Calculated properties

r2SCAN + SOC gives electrons in Zn4OS3 (P-43m) a thermopower at 900 K for a doping level of 1e+18 cm⁻³ of -439 uV/K, a thermopower at 900 K for a doping level of 1e+19 cm⁻³ of -247 uV/K and a thermopower at 900 K for a doping level of 1e+20 cm⁻³ of -101 uV/K. r2SCAN+U gives MnAl2AsO8 (Cmmm) (at 300 K) a phonon thermal conductivity of 32 W/m·K, a lattice thermal conductivity κ_pure of isotopically pure material of 32 W/m·K, a phonon thermal conductivity κph in grains of size 100 nm of 17 W/m·K, a thermal diffusivity α (lattice only) of 10 mm²/s, a volumetric specific heat at constant volume of 3.10 MJ/(m³ K) and an anharmonic linewidth/frequency (heat-capacity-weighted, %) of 0.81. r2SCAN + SOC gives mobile holes (h⁺) in RuMo2Se4 (P-1) (remark: The undoped crystal's own electrons and holes change the coefficient by 10 μV/K or more up to 10¹⁸ per cm³ at 600 K and up to 10¹⁹ at 900 K, and the second set's often at heavier doping and lower temperature too. Those values, of which some even have their sign reversed, hang on the gap, and on giving electrons and holes the same relaxation time. r2SCAN usually makes a gap too narrow. HSE06 gives these bands a gap of 0.85 eV) a largest ratio of power factor to scattering time at 300 K of 5.2 ×10¹⁰ W/(m K² s), a largest ratio of power factor to scattering time at 600 K of 14 ×10¹⁰ W/(m K² s) and a largest ratio of power factor to scattering time at 900 K of 23 ×10¹⁰ W/(m K² s). r2SCAN+U and PBEsol+U gives 6H-Ba3NiRu2O9 a static dielectric constant κ of 19.2. r2SCAN + SOC predicts that n-type carriers in LiCl·H2O (Cmcm) has a thermopower at 600 K for a doping level of 1e+18 cm⁻³ of -488 uV/K, a thermopower at 600 K for a doping level of 1e+19 cm⁻³ of -293 uV/K and a thermopower at 600 K for a doping level of 1e+20 cm⁻³ of -120 uV/K. r2SCAN+rVV10 gives C7H7CaNO6 (C2/c) an average phonon frequency of the Ca atoms of 223 cm-1, an average phonon frequency of the C atoms of 905 cm-1, an average phonon frequency of the O atoms of 450 cm-1, an average phonon frequency of the N atoms of 716 cm-1 and an average phonon frequency of the H atoms of 1687 cm-1. r2SCAN + SOC predicts that n-type carriers in Ca3C3Se (P-6m2) has a thermopower at 600 K for a doping level of 1e+18 cm⁻³ of -747 uV/K, a thermopower at 600 K for a doping level of 1e+19 cm⁻³ of -549 uV/K, a thermopower at 600 K for a doping level of 1e+20 cm⁻³ of -351 uV/K and a thermopower at 600 K for a doping level of 1e+21 cm⁻³ of -156 uV/K. r2SCAN+rVV10 gives SnGe2As3 (C2/m) (for T = 600 K) a cutoff frequency for 50% of the phonon heat transport of 43 cm-1 and a cutoff frequency for 90% of the phonon heat transport of 95 cm-1. r²SCAN gives Hg2ZnS3 (Cmc21) (remark: signs depend on the cell's orientation) a piezoelectric stress coefficient e15 of -0.29 C m⁻², a piezoelectric stress coefficient e24 of -0.29 C m⁻², a piezoelectric stress coefficient e31 of -0.33 C m⁻², a piezoelectric stress coefficient e32 of -0.36 C m⁻² and a piezoelectric stress coefficient e33 of 0.53 C m⁻². r2SCAN+U gives SmVO3 (Pnma) an avg. on-site spring constant k of Sm of 207 N/m, an avg. on-site spring constant k of V of 326 N/m and an avg. on-site spring constant k of O of 185 N/m. r2SCAN + SOC gives electrons in InGeS3 (C2/m) (remark: The undoped crystal's own electrons and holes change the coefficient by 10 μV/K or more up to 10¹⁸ per cm³ at 900 K, and the second set's often at heavier doping and lower temperature too. Those values hang on the gap, and on giving electrons and holes the same relaxation time. r2SCAN usually makes a gap too narrow. HSE06 gives these bands a gap of 1.41 eV) a highest power factor normalised by the relaxation time at 300 K with a Seebeck coefficient of magnitude no less than 100 microvolts per K of 8.7 ×10¹⁰ W/(m K² s). HSE06 predicts that ZnGa2Te3Se (P1) has a clamped-ion dielectric permittivity ε(∞) of 8.09, a refractive index n of 2.84, a n_max − n_min of 0.087, a R (below Eg) of 0.230 and a high-frequency polarizability α∞ of 33.5 Å³ per formula unit.